Task: estimate the GGA-PBE result for the Ge(In) defect in ordered In0.5Ga1.5S3 in #146 (on 1 of 4 sublattice sites) (remark: doubtful).
Answer: total magnetic moment per cell 0.249 Bohr magnetons and maximum spin magnetic moment on a single atom 0.038 Bohr magnetons

Q: What does BLYP give for the Ca2PtZn(010) surface in #38 (4.2 Å thin film)?
A: The surface energy per unit area is 0.7 J/m2.

Q: What does HSEsol give for a sheet of ZnAlGaP2I2 (remark: doubtful: the step to a band edge, which was taken from another method's bands, may not hold here)?
A: The IP is 6.1 eV.

Task: estimate the LDA result for a sheet of ordered TiNCl0.5Br0.5 in #25 (1-layer-thick film).
Answer: electron effective mass 0.17 m_e

Q: What does MACE-MPA-0+D3(BJ) (machine-learned potential) give for monoclinic InSe in C2/m?
A: The volume per atom is 26 Å³/atom.

Task: estimate the LDA result for Sc8AlInN10 in P-1.
Answer: electron effective mass 0.32 m_e

Q: What does PET-MAD-S 1.6 (machine-learned potential) give for the PbCl2-type barium chloride(001) surface (4.7 Å thin film)?
A: The surface energy per unit area is 0.2 J/m2.

Task: estimate the GGA-PBE result for the alpha-PbO2-type germania(100) surface in #60 (4.4 Å thin film).
Answer: surface energy per unit area 1.1 J/m2

Q: What does LDA give for the ordered WSi1.5Ge0.5(010) surface in #38 (9.1 Å thin film) (remark: doubtful)?
A: The DOS within ~0.2 eV of EF is 0.493 states/eV per atom.

Q: What does GGA-PBEsol give for the (100) surface of AlPO4 in I-4 (7.6 Å film)?
A: The CBM depth below vacuum is 4.7 eV.

Task: estimate the SevenNet-0 (machine-learned potential) result for the V(O)^{×} defect (site 2 of 2) in Na5ReO6 in #12 (relative to the pure elements, supercell of 36 atoms).
Answer: formation enthalpy 4.0 eV

Q: What does r²SCAN give for MnS (manganese(II) sulfide) in #166?
A: The calculated largest spacing between adjacent energy levels near the Fermi level is 1.399 eV and the calculated energy gap between occupied and unoccupied states is 1.399 eV.